With r2SCAN+D4, we obtain for C6H6Al2F2O4 (P-1) an average electron effective mass of 1.41 mₑ.